Simulation summary

Crystal	Space group	Method	Result
AgCu₄Hf	F-43m	r2SCAN meta-GGA	states at Fermi level with spin-orbit coupling 0.58 per eV per atom
SnIn₄CaSe₈	R3m	r2SCAN+rVV10	absorption of a small sphere in water (400 to 700 nm) 4.9 μm²/μm³; absorption of a small sphere in water (700 to 1350 nm) 1.8 μm²/μm³